Simulation summary

Fe-Pd-Pt compound FePd5Pt6 (Immm, #71); r²SCAN; heat of formation: -0.13 eV per atom
HfLaNO2 (I2_12_12_1, #24); r²SCAN; effective hole mass parallel to a: 0.74 m_0; m*h,b: 1.4 m_0; effective mass of holes in the c direction: 5.5 m_0
Ca-Sc-In compound CaSc3In4 (R-3m, #166); r²SCAN; reflectivity for light of wavelength 450 nm: 55 %; reflectivity for light of wavelength 550 nm: 54 %; reflectivity for light of wavelength 633 nm: 53 %; reflectivity for light of wavelength 650 nm: 54 %
Mg2Al5 (C2/c); r²SCAN; intraband plasma frequency: 8.10 eV; rms band velocity at the Fermi level: 10.9 ×10⁵ m/s; product of resistivity and mean free path: 8.78 ×10⁻¹⁶ Ω m²; smallest principal plasma frequency: 7.51 eV; largest intraband plasma frequency: 8.52 eV; product of resistivity and electron mean free path along the most favourable axis: 7.95 ×10⁻¹⁶ Ω m²
CdH10N4O8S2 (P-1, #2); r2SCAN+rVV10; C11: 84.4 GPa; C12: 38.2 GPa; C13: 26.4 GPa; C22: 54.7 GPa; C23: 27.3 GPa; C33: 71.1 GPa
Au2PdSn (I-4m2); r²SCAN; atomic volume: 17.8 A^3/atom
Cs2Cu3VF12 (cesium copper vanadium fluoride) (Cm, #8); r2SCAN+U; convex hull distance ΔE_hull: 0.0 meV atom⁻¹; volumetric mass density: 4.30 g cm⁻³
Ba2Sn2Sb3 (barium tin antimonide) (C2/m, #12); r2SCAN+rVV10; N_5d(EF) of Ba in states/(eV·Ba atom): 0.14; N_5s(EF) of Sn in states/(eV·Sn atom): 0.066; N_5p(EF) of Sn in states/(eV·Sn atom): 0.20; N_5s(EF) of Sb in states/(eV·Sb atom): 0.020; N_5p(EF) of Sb in states/(eV·Sb atom): 0.17